DFT results

r2SCAN on HSE06 geometries predicts that a tin substitutional on silicon in sinoite (disilicon dinitride oxide) (charge -1, spin 1/2, about C1 symmetry, nucleus: N with 2 Si at 1.68 to 1.69 Å and 1 Sn at 2.11 Å, 2.11 Å from the atom with the most spin) (remark: this charge is never the stable one) has a quadrupole coupling eQVzz/h of ¹⁴N of -2.09 MHz and a net spin on the atom (in its Voronoi cell) of 0.012 electrons.